DFT results

[HSE06 hybrid DFT] tetragonal ZnIn2SiN4 in I-42m: calculated smallest direct gap = 2.286 eV
[evGW@r²SCAN] orthorhombic K2TlPO4 in Imm2: calculated smallest direct gap = 6.494 eV
[r²SCAN+D4] monoclinic Na3GaP2O8 in C2/m: calculated smallest direct gap = 5.260 eV
[PBEsol+D4] rhombohedral KIBr2 in R-3m: calculated smallest direct gap = 2.000 eV
[r²SCAN0] orthorhombic PtSiS in Pca21: calculated smallest direct gap = 3.136 eV
[DFT-LDA] orthorhombic Be2C3 in Pnnm, +2.4% axial strain in the [010] direction: calculated smallest direct gap = 2.200 eV
[CAM-B3LYP] trigonal CsAgPbF6 in P312: calculated smallest direct gap = 6.219 eV
[WC] monoclinic Sc2InN3 in P2/m: calculated smallest direct gap = 0.773 eV
[M05] Cd3Se2Te in Pmm2, on the lattice of Hg3Se2Te: calculated smallest direct gap = 2.320 eV
[HSE06 hybrid DFT] trigonal Ca3Mg2Cu2P4 in P-3m1: calculated smallest direct gap = 2.037 eV, directional harmonic mean hole mass ⟨1/m_h*⟩⁻¹ = 0.228 m_e, modulus of rigidity (Hill average) = 49.33 GPa, polycrystalline Young's modulus (Hill) = 119.2 GPa, elastic tensor component C11 = 154.0 GPa, elastic tensor component C12 = 44.18 GPa
[HSE06 hybrid DFT] rhombohedral YAlCO in R-3m: calculated smallest direct gap = 1.967 eV
[CAM-B3LYP+SOC] monoclinic ordered HgTeSe1.5S0.5 in Cm, (001)-plane biaxial strain: -0.75%: calculated smallest direct gap = 3.519 eV
[HSE06 hybrid DFT] rhombohedral CsMg2Cd2P3 in R-3m: calculated smallest direct gap = 1.383 eV
[HISS] trigonal B3GaN4 in P3m1: calculated smallest direct gap = 5.653 eV
[DD-r²SCANH] tetragonal BeAg2GeO4 in I-4: calculated smallest direct gap = 3.409 eV
[HISS] trigonal SrPtWO6 in P312, fixed BaPtWO6 cell: calculated smallest direct gap = 4.213 eV